Computed values

1. short-circuited W(110)/Hf0.5Zr0.5O2(001)/W(110) capacitor with a polar Pca2_1 film, 8 cation planes thick, ordered alloy, bcc W strained to fit the film, abrupt single-domain model, polarization counted from cubic fluorite, with Mo in place of the metal of the electrode's first plane at its top interface, polarized toward the top interface, at the interface that the polarization points toward: r2SCAN+rVV10 (remark: not checked against measurements; the film reconstructed here) N_contacts/A for Hf(film)–Mo(electrode) 13.9 per nm², smallest interatomic separation between film-side Hf and electrode-side Mo 2.84 Å, average length of interfacial contacts between Hf atoms of the film and Mo atoms of the electrode 3.28 Å